Simulation summary

compound; case; method; remark; isotropic hyperfine parameter a for ²⁷Al [MHz]; b(²⁷Al) = (A∥ − A_iso)/2 [MHz]
sapphire (Al2O3); Si(Al)–Si(Al) complex, charge -1, spin 1/2, about C3 symmetry, nucleus: Al with 6 O at 1.84 to 2.03 Å, 3.16 Å from the atom with the most spin, mean of 3 alike; HSE06; "this charge is never the stable one; the isotropic part lacks core polarization"; 7.23; 0.74
wurtzite AlN; Sc(Al)–V(N) complex, charge -2, spin 1/2, about C1 symmetry, nucleus: Al with 3 N at 1.93 to 1.96 Å, 2.77 Å from the atom with the most spin; HSE06; the isotropic part lacks core polarization; -23.8; 5.71